{"compound": "cubic LiAg", "space_group": "#221", "system": "lattice fixed to that of ScAg", "method": "PBEsol", "mean nearest-neighbour (NN) spacing [Å]": 2.928, "average nearest-neighbor distance at the 8-coordinate Li site [Å]": 2.928}
{"compound": "SnSi3", "space_group": "P3m1", "system": "-2.4% biaxial strain in the (0001) plane, other dimensions held", "method": "r2SCAN", "mean nearest-neighbour (NN) spacing [Å]": 2.389, "min. Sn–1NN distance [Å]": 2.493, "maximum distance from Sn to its first-shell neighbors [Å]": 2.579}
{"compound": "GeSiC2", "space_group": "R3m", "system": "+2.4% biaxial strain in the (0001) plane, other dimensions held", "method": "PBEsol", "mean nearest-neighbour (NN) spacing [Å]": 1.787, "min. Ge–1NN distance [Å]": 2.002, "maximum distance from Ge to its first-shell neighbors [Å]": 2.002}
{"compound": "rhombohedral potassium lanthanum sulfide", "space_group": "#166", "system": "+4.5% (0001) biaxial strain, out-of-plane dimension fixed", "method": "PBEsol", "mean nearest-neighbour (NN) spacing [Å]": 3.043, "min. K–1NN distance [Å]": 3.357, "maximum distance from K to its first-shell neighbors [Å]": 3.357}